Calculations on ordered TiGe$_{0.125}$Si$_{0.875}$ (P-1, triclinic) with r2SCAN yield a minimum eigenvalue of the thermal expansion tensor at T = 300 K calculated with r2SCAN of 7.0 ppm/°C and a largest principal value of the r²SCAN thermal expansion tensor at 300 K of 9.4 ppm/°C.